Computed values

| Crystal | Symmetry | Case | Theory | Remark | Result |
|---|---|---|---|---|---|
| PH3 adsorbed on α-cristobalite SiO2(101) with 2.4 OSiMe3 and 2.4 OH per nm² | - | coverage 0.61 per nm², intact | r2SCAN+rVV10 | one of several forms of this termination | distortion energy of the surface on adsorption 0.08 eV; adsorbate deformation energy 0.01 eV; interaction energy of adsorbate and substrate frozen in their adsorbed geometries -0.43 eV; non-local van der Waals contribution to the adsorption energy -0.20 eV; ΔZPE of adsorption 0.06 eV; highest harmonic vibrational frequency of the adsorbate 2439 1/cm |
| clean (100) surface of TiN | - | reaction [C5H7O2]* + RuCp2 → C5H5* + [C5H7O2]Ru(C5H5)* (RuCp2 = bis(cyclopentadienyl)ruthenium) at a full inhibitor layer of acetylacetone (enol) (bound by Hacac → C5H7O2* + ½ H2; 3.4 per nm²), 1.78 nm² periodic slab, gas held at 10 Pa | transition-state theory on rev-vdW-DF2//r2SCAN+rVV10 | not checked against measurements; from a constrained structure, not a true saddle; with estimated vibrations | lg(k/s⁻¹) for the reaction starting from the adsorbed state, 250 °C -45.7 |
| the reaction Mo(N(CH3)2)2(NH2)* → Mo(N(CH3)2)2* + NH2* on Mo/N-terminated β-Mo2N(001) | - | - | optB88-vdW//rev-vdW-DF2 | the same calculation in rev-vdW-DF2 missed its lab check | Ea from the adsorbed reactant 0.71 eV |
| N-substituted Si₃Ge (P-4m2, 2.08% of Si atoms replaced, dopant density 7.5×10²⁰ cm⁻³) | - | ordered alloy, periodic array of neutral dopants, site beside 4 Si, at the undoped r2SCAN lattice, site symmetry m, no spin-orbit coupling | LAK on r2SCAN geometries | not checked against measurements | energy of the conduction valley at 0.33 of the way from Γ to Z relative to the band edge (undoped host) 0.156 eV |
| Si (Fd-3m) with Ga on 0.781% of the Si sites (3.9×10²⁰ cm⁻³) | - | periodic array of neutral dopants, at the undoped r2SCAN lattice, no spin-orbit coupling | r2SCAN | not checked against measurements | ΔEV on doping (host-core aligned) 0.084 eV; VBM spectral weight 93 %; gallium character of the valence band edge 4.1 %; change in CBM energy due to doping, with the host atom cores as reference 0.030 eV; unfolded weight at the conduction band edge Ec 99 %; Ga contribution to the conduction band minimum 0.6 % |
| a vacancy of B in free-standing monolayer h-BN | - | - | HSE06 | not checked against measurements | q = 0 formation energy w.r.t. α-B 10.52 eV; neutral defect formation energy (B-rich) 10.52 eV; neutral defect formation energy (N-rich) 7.85 eV |
| wurtzite gallium nitride | - | point defect Rh_Ga, charge state +2, free-carrier scattering neglected, defect concentration 1 × 10²⁰ cm⁻³, T = 300 K, RTA | HSE06 (partly with r2SCAN force constants) + T-matrix and Boltzmann transport | the same calculation in r2SCAN missed its lab check on dopants that give free carriers; the defect's scattering is probably a little low; from a small supercell, whose images affect the defect strongly | ν at 50% cumulative κL 2.1 THz; phonon MFP at 50% thermal conductivity accumulation 1100 nm |
| vacancy-compensated Sr-doped Pca2₁ HfO₂, Sr on 3.12% of cation sites and vacancies on 1.56% of O sites | - | (111) layer strained biaxially by 0%, random alloy modelled by a single Hf₃₁SrO₆₃ SQS, no domain walls, long axis as 1 and polarization direction as 3, fluorite taken as the nonpolar reference | PBEsol | not checked against measurements | d33,f along the film normal -2.26 pm/V |
| the gas-phase reaction PtCl2 → PtCl + Cl | - | - | PBE0-D3(BJ) | not checked against measurements; spin-orbit coupling is treated only roughly | reaction enthalpy at 298 K 350.8 kJ/mol; entropy change on reaction at a temperature of 298 K and a pressure of 1 bar 136 J/(mol K) |
| first transition state in the aqueous cleavage of the Si-O bond of Si(OH)2-O in the ring Si(OH)2O(SiH2O)3 (a cluster model of SiO2) by F⁻ | - | 3 further explicit waters, etchant at 1 mol/L, associative path; at this point: Si-F forms | B3LYP-D4/C-PCM | - | d(Si–O) for the bond to the leaving group 1.643 Å; unsigned wavenumber of the imaginary mode 142 1/cm; r(Si–F, forming) 2.153 Å; bond angle between the attacking and departing groups 82 degrees |
| the reaction NbH3Cp2* → NbH3(cyclo[CCHCHCHCH])(Cp)* + H* on Si-terminated NbSi2(10-12) | - | - | r2SCAN+rVV10//rev-vdW-DF2 | this method puts whole depositions too far uphill | reaction energy for separately adsorbed reactants and products -0.92 eV |
| gas-phase dissociative ionization e⁻ + Mo(NtBu)(OH) → Mo(OH)⁺ + NtBu + 2 e⁻ | - | - | r2SCAN-D4//ωB97X-D3(BJ) | not checked against measurements | reaction threshold energy from thermochemistry at 0 K 12.49 eV |
| reaction producing GaF₂(OH)(H₂O) plus Ga(OH)₃(H₂O) from Ga(OH)₂(OGaF(OH)(H₂O))(H₂O) and HF in aqueous medium | - | solutes in molecular (undissociated) form, 1 M in pure water, implicit solvation only | DLPNO-CCSD(T)/CBS//B3LYP-D4 plus ωB97M-V/SMD solvation | checked against only a few measurements; the continuum hydrates HF too weakly | ΔG at 25 °C -1.2 kJ/mol |
| single N-for-O substitution in an amorphous oxide with cation composition In:Ga:Zn = 4:2:3 | - | oxygen position formerly bound to gallium (1.80 Å), zinc (1.89 Å) and indium (2.14 Å) | HSE06 (relaxed in HSE06) | a learned potential made the glass; not checked against measurements, and a related check on crystals missed; one site in one model | effective correlation energy U_eff -0.27 eV |
| stepped Cl-covered Si(001)-(2×1) with SB steps of the rebonded type | - | reaction SiH4(g) + Cl* → H* + SiH3Cl(g) (exchange with a surface group; the two bonds swap partners) at a surface Si atom that is rebonded to a step, surface supercell of 4.73 nm² | ωB97M-V//r2SCAN+rVV10 | not checked against measurements | reactant adsorption energy (negative if bound) -0.34 eV; reaction energy ΔE, separated reactants → separated products -0.04 eV; energy of reaction from isolated reactants to adsorbed products, before any product desorbs -0.25 eV; desorption energy of the volatile product 0.21 eV |
| BaTiO₃(001) thin-film capacitor (polar tetragonal P4mm phase) with Ru-terminated RuAl(001) electrodes at zero bias (short circuit) | - | 16 cation planes thick, ending in TiO2 below and BaO above, CsCl-type RuAl strained to fit the film, abrupt single-domain model, polarized toward the top interface | HSE06 band edges on the r2SCAN+rVV10 line-up | this method missed its lab check; the electrode is strained by up to 5.9%; carriers spilled into the film in r2SCAN+rVV10, so barriers and fields reflect a pinned band edge, not the interface | n-type Schottky barrier with polarisation pointing away from the interface 0.98 eV; φBn at the interface where P points from the film into the electrode 0.24 eV; p-type SBH (polarization away from the interface) 2.33 eV; p-type SBH (polarization into the interface) 3.07 eV |
| Mo(110), with half a layer of O in threefold hollows (2×1) | - | C atom (in CH3S; bonded to 3 H and S) of reacted MeSH (split into CH3S (on Mo) and H (on Mo)), coverage 0.89 per nm² | PBEsol ΔSCF on r2SCAN+rVV10 geometries | its lab check passed, but had no case like this; other products may be lower | C 1s XPS peak position on a Fermi-referenced binding-energy scale calibrated with one measured line 284.54 eV |
| 4H-SiC | P63mc | Sb on Si's site, 4H polytype, hexagonal (h) Si site, charge +1, no free-carrier scattering, averaged over directions | PBEsol (partly with r2SCAN force constants) + T-matrix and Boltzmann transport | the same calculation in r2SCAN missed its lab check on dopants that give free carriers; the defect's scattering is probably a little low; rough, as it's largely extrapolated to long waves; from a small supercell, whose images affect the defect strongly | lattice thermal conductivity at 300 K for a defect concentration of 1 × 10²¹ cm⁻³ 55.1 W/mK |
| amorphous In-Ga-Zn oxide (In:Ga:Zn = 1:2:1) | - | O atom (bonded to 1 In, 2 Ga and 1 Zn; 3.14 Å from the defect) at an O vacancy (charge 0; the missing O was bonded to 1 In, 2 Ga and 1 Zn; nearest metals In at 1.4 Å, Ga at 1.8 Å, Zn at 2.5 Å, Ga at 2.5 Å and Ga at 3.5 Å) | HSE06 on r2SCAN geometries | such values missed their lab check; a learned potential made the glass | nuclear quadrupole coupling constant C_Q of ¹⁷O -1.42 MHz |
| amorphous InGaZnO4 (cooled at 270 K/ps) | - | O atom (bonded to 2 In and 2 Zn; 2.89 Å from the defect) at an O vacancy holding two H (charge +2; as one H on metal and a hydroxyl; the missing O was bonded to 2 Ga and 1 Zn; nearest metals Ga at 1.8 Å, Zn at 1.9 Å, Ga at 2.4 Å, In at 2.8 Å and Zn at 3.6 Å) | r2SCAN | not checked against measurements; a learned potential made the glass; includes a lasting rearrangement of the glass; without the cell's charged background, about 0.2 eV higher per unit of positive charge; with the core hole its sign may differ | initial-state O 1s core-level shift (CLS) from the mean O binding energy in the defect-free film 0.68 eV; initial-state chemical shift of the O 1s XPS binding energy from the same atom's defect-free value 0.33 eV |
| cubic Al (aluminum) | Fm3̄m | O atoms dispersed at random in the lattice interstices, mean over directions with stationary atoms, 5.8 defects for every 100 sites of the host lattice | r2SCAN + Kubo-Greenwood on PBEsol geometries | not checked against measurements | ρ_res 17.9 μΩ-cm; specific residual resistivity of the defects ρ0/c 3.1 μΩ cm per % of sites |
| clean (110) surface of NiAl | - | reaction HfCl4 → HfCl3* + Cl*, 0.92 nm² periodic slab, gas held at 10 Pa | transition-state theory on r2SCAN+rVV10 | this method missed its lab check on sticking probabilities | Arrhenius Ea of the reaction from the adsorbed state at 250 °C 0.38 eV; log10 of the frequency factor for reaction of the adsorbed molecule in s⁻¹ at 250 °C 12.8; lg(k/s⁻¹) for the reaction starting from the adsorbed state, 250 °C 9.1; log10(k_rev/s⁻¹) at 250 °C 11.3; log10 of the site-normalised forward rate (s⁻¹) at 250 °C, reverse step neglected 4.1 |
| the gas-phase dissociative ionization e⁻ + AlMe → Al⁺ + CH3 + 2 e⁻ | - | - | r2SCAN-D4//ωB97X-D3(BJ) | not checked against measurements | reaction threshold energy from thermochemistry at 0 K 8.96 eV |
| cubic boron phosphide | - | point defect Si_B, net charge +1 e | PBEsol | - | direction-independent on-site spring constant k of silicon 22.3 eV/Å² |